Computed values

With PBEsol, we obtain for HfPd4In3 in I4/mmm an energy of formation of -0.6 eV/atom.
Calculations on Zr3Co2RhCu3Si6 in F222 with MACE-MPA-0 (machine-learned potential) yield an energy of formation of -0.7 eV/atom.